First-principles data

Q: What does GGA-PBE give for a LaO(1 1 0) slab (space group Fm-3m) (film 5.4 angstroms in thickness)?
A: The WF is 2.36 eV.

Task: estimate the GGA-PBEsol result for the (11-20) surface of Cd3S2Se (space group P-3m1) (5.8 Å film).
Answer: WF 4.99 eV

Q: What does WC give for a MnSnGe(1 0 0) slab (space group P4/nmm) (film 4.3 angstroms in thickness) (remark: not the ground state)?
A: The WF is 4.16 eV.

Q: What does vdW-DF2 give for a TaMoN(1 0 0) slab (space group P4/nmm) (film 4.6 angstroms in thickness)?
A: The WF is 4.03 eV.

Task: estimate the GGA-PBEsol result for a FeCo2Ni2(1 0 0) slab (space group C2/m) (film 14.2 angstroms in thickness).
Answer: WF 4.72 eV

Task: estimate the WC result for a MnP(0 0 1) slab (space group Pnma) (film 11.6 angstroms in thickness).
Answer: WF 4.95 eV

Q: What does GGA-PBEsol give for a (110) film of ScAg (about 12 Å thick)?
A: The WF is 3.69 eV.

Task: estimate the GGA-PBEsol result for a (110) thin film of NiFe (~10 Å thick, outermost Fe replaced by Al).
Answer: WF 4.62 eV

Q: What does DFT-LDA give for an AlCu(11-20) slab (space group P-6m2) (film 7.0 angstroms in thickness)?
A: The WF is 4.17 eV.

Task: estimate the GGA-PBEsol result for a Fe3Sn(1 1 0) slab (space group Fm-3m) (film 6.3 angstroms in thickness).
Answer: WF 4.60 eV

Q: What does r²SCAN+D3(BJ) give for the (001) surface of Ca2CuO3 (space group Immm) (6.0 Å film)?
A: The WF is 2.62 eV.

Task: estimate the GGA-PBE result for a (110) thin film of NbC (with a thickness of about 13 Å).
Answer: WF 3.89 eV

Q: What does GGA-PBEsol give for a BeGeAs2(11-20) slab (space group R3m) (film 5.7 angstroms in thickness)?
A: The WF is 5.34 eV.

Task: estimate the DFT-LDA result for a TiNbO4(1 0 0) slab (space group Cmmm) (film 13.2 angstroms in thickness).
Answer: WF 5.14 eV

Q: What does r²SCAN+D3(BJ) give for a Li3Ga2(0001) slab (space group R-3m) (film 13.8 angstroms in thickness)?
A: The WF is 4.42 eV.

Task: estimate the DFT-LDA result for a neutral Bi vacancy (VBi) (next to 4 Se and 2 Te) in a sheet of BiSbSeTe2 (periodic cell with 20 atoms) (remark: doubtful).
Answer: WF 5.52 eV

Q: What does GGA-PBE give for the (010) surface of TaNb5P6 (space group Imm2) (5.0 Å film)?
A: The WF is 4.53 eV.

Task: estimate the GGA-PBEsol result for a FeB-type TiSi(1 0 0) slab (film 12.9 angstroms in thickness).
Answer: WF 2.98 eV

Task: estimate the PBE+D3(BJ) result for a freestanding sheet of La2C2IBr (space group Cm) (2-layer slab) (remark: doubtful).
Answer: WF 4.63 eV

When TiSi2 (Fddd) is measured, the work function is 4 eV.
Task: estimate the GGA-PBE result for a C49 TiSi2(0 0 1) slab (space group Cmcm) (film 3.6 angstroms in thickness).
Answer: WF 4.32 eV

Task: estimate the GGA-PBEsol result for the (100) surface of LaCuAl3 (space group I4mm) (8.5 Å film).
Answer: WF 3.97 eV

Q: What does GGA-PBE give for a RuZnB4(1 1 0) slab (space group Pmm2) (film 9.8 angstroms in thickness)?
A: The WF is 4.26 eV.

Q: What does r²SCAN give for a D019 Ni3Sn(0001) slab (film 6.3 angstroms in thickness)?
A: The WF is 4.75 eV.

Q: What does GGA-PBE give for a HfZr2CN2(0 1 0) slab (space group Imm2) (film 9.1 angstroms in thickness)?
A: The WF is 2.56 eV.

Task: estimate the GGA-PBE result for the (110) surface of TiNbRu2 (space group P4/mmm) (6.5 Å film).
Answer: WF 4.16 eV

Q: What does DFT-LDA give for a WMoN2(10-10) slab (space group P-3m1) (film 9.8 angstroms in thickness)?
A: The WF is 4.58 eV.

Task: estimate the DFT-LDA result for a freestanding sheet of ZrSnSe4 (space group P2/m) (1 monolayer).
Answer: WF 6.15 eV

Task: estimate the GGA-PBEsol result for an YGaPb(10-10) slab (space group P-62m) (film 13.3 angstroms in thickness).
Answer: WF 3.52 eV

Task: estimate the GGA-PBEsol result for a freestanding sheet of TaS2.
Answer: WF 5.11 eV

Q: What does GGA-PBEsol give for a pyrite-type CuSe2(0 0 1) slab (film 9.1 angstroms in thickness)?
A: The WF is 5.08 eV.

Task: estimate the WC result for a ZrTiN2(0 0 1) slab (space group Pmmn) (film 12.4 angstroms in thickness).
Answer: WF 2.97 eV

Q: What does TPSS give for a Na2MgPb(10-10) slab (space group P6_3/mmc) (film 8.9 angstroms in thickness)?
A: The WF is 3.03 eV.